Computed values

Q: What does r2SCAN+rVV10 give for La dopant on the Al sublattice at the (11-20)-plane 180° domain wall in wurtzite AlN (armchair polarity inversion boundary, 0 charge state, one defect for every 107 Å² of boundary)?
A: The shortest bond length of La at its most favourable position at the domain wall is 2.27 Å, the La Bader charge at the energetically favored wall site is 1.80 e, the shortest La bond length in the preferred domain is 2.27 Å and the Bader charge of La in its preferred domain is 1.80 e.

Q: What does DFT-r2SCAN give for charge-compensated Sr-doped tetragonal ZrO2 (P42/nmc) with Sr on 3.12% of cation sites and vacancies on 1.56% of O sites (lattice-matched to the polar phase's (001) plane under 0% biaxial strain, own minimum-energy orientation, cation disorder from a single Zr31SrO63 SQS) (remark: the same calculation in r2SCAN+rVV10 missed its lab check; the tetragonal cell is distorted, and is tetragonal only on average; functionals disagree widely)?
A: The ε_r^S (static, mean) is 35.6, the static relative permittivity perpendicular to the film plane, strain held fixed, 4-fold axis lying in the plane is 45.7, the minimum principal value of the static relative permittivity tensor at fixed strain is 19.7, the intermediate principal static κ at fixed strain is 40.8 and the highest principal static k value at fixed strain is 46.3.

Task: estimate the r2SCAN+rVV10 result for a free-standing (001) film of 5 cation layers cut from antipolar orthorhombic (Pbca) HfO2 (indexed on a 10.0 × 5.2 × 5.0 Å cell, bare) (remark: not checked against measurements).
Answer: mean Bader charge of the cations in cation layer 1, counted inward from the surface and averaged over the two faces 2.59 e, mean Bader charge of the cations in cation layer 2, counted inward from the surface and averaged over the two faces 2.64 e and mean Bader charge of the cations in cation layer 3, counted inward from the surface and averaged over the two faces 2.66 e

Task: estimate the RPBE//PBE0-D3(BJ) result for the gas-phase reaction HCOOH → CO2 + H2 (remark: the same calculation in ωB97M-V missed its lab check on main-group barriers).
Answer: Eyring activation enthalpy at 298 K (single step) 245.1 kJ/mol

Q: What does PBEsol + Landauer transport give for Mg solute at the Σ9 (114)[1-10] STGB in bcc Mo (sitting substitutionally on Mo positions, solute excess counted as 4.75 solute atoms per nm²) (remark: the same calculation in r2SCAN missed its lab check on pure metals' clean boundaries; may not be converged)?
A: The excess specific resistance relative to the clean boundary is 0.239 fΩ m², the RA product is 1.08 fΩ m², the mean electron reflection probability is 57.7 % and the area-normalised Landauer conductance, G/A is 0.5354 ×10¹⁵ S/m².

Task: estimate the B2GP-PLYP-D3(BJ)//ωB97X-D3(BJ) result for the F⁻ + Ta(CF3)F3⁺ (rearranged) ion-pair channel of gas-phase Ta(CF3)F4 under electron impact (remark: not checked against measurements).
Answer: thermochemical threshold E_th(0 K) 9.23 eV

Task: estimate the scalar-relativistic MP2 result for a pair of neutral He and Ne atoms in vacuum (lowest potential curve found, separated-atom asymptote set to zero) (remark: the same calculation in r2SCAN missed its lab check on noble gases' repulsion below 80 eV).
Answer: interatomic potential at 2 Å 0.126 eV, interatomic potential at 2.2 Å 0.047 eV and interatomic potential at 2.4 Å 0.016 eV

Q: What does ωB97M-V//ωB97X-D3(BJ) give for gaseous YH(OH) (name: hydrido(hydroxo)yttrium) (remark: not checked against measurements)?
A: The IE_ad is 5.81 eV.

Task: estimate the HSE06-D3(BJ)//r2SCAN+rVV10 with a CCSD(T) cluster correction result for the etch step (*N)2(*NH)SiCl + HF(g) + H2O(g) → (*N)2(*NH)SiF + HCl(g) + H2O(g) (HF replacing Cl, with H2O as the proton's relay) on β-phase Si3N4 (0001) surface functionalized with NH2 at 6.0 groups/nm² and NH at 6.0 groups/nm² (1.50 nm² surface cell) (remark: r2SCAN+rVV10 missed its lab check on barriers).
Answer: E_a (from the adsorbed state) 1.93 eV, energy of the transition state with respect to the infinitely separated reactants 0.93 eV and reverse activation energy relative to the adsorbed products 2.11 eV

Task: estimate the r2SCAN-D4/SMD//B3LYP-D4 result for Si-Si bond cleavage in Si(SiH3)F2-SiH3 (a cluster model of silicon) by HF in aqueous solution (6 additional explicit H₂O, etchant at 1 mol L⁻¹, associative reaction path) (remark: this method missed its lab check).
Answer: G_rel of the reactant complex (RC) at 25 °C, with the infinitely separated reactants set to zero 23.4 kJ/mol, free energy of the Si–F bond-forming transition state TS1 relative to the isolated reactants at 25 °C 25.4 kJ/mol, G(first intermediate, adduct) − G(separated reactants) at 25 °C 3.9 kJ/mol, Gibbs energy change from the separated reactants to transition state 2 (Si–Si bond scission) at 25 °C 75.5 kJ/mol, relative free energy of the bond-cleaved second intermediate bearing a new group on its center (25 °C, sum of isolated reactants set to zero) 67.9 kJ/mol and free energy of the product complex with respect to the isolated reactants at 25 °C -106.6 kJ/mol

Q: What does CCSD(T)//ωB97X-D3(BJ) give for the NH3⁺ + Ga⁻ ion-pair channel in gas-phase electron–Ga(NH3) collisions (remark: not checked against measurements; an atom's spin-orbit lowering may be too small)?
A: The thermochemical threshold E_th(0 K) is 10.20 eV.

Task: estimate the r2SCAN with semicore states result for an O atom (bonded to 2 In, 1 Ga and 1 Zn at 1.93 to 2.18 Å) in amorphous indium gallium zinc oxide with an atomic ratio of In:Ga:Zn = 4:2:3 (quenched structure 1, no defects) (remark: such values missed their lab check; a learned potential made the glass).
Answer: nuclear quadrupole coupling constant C_Q of ¹⁷O 2.67 MHz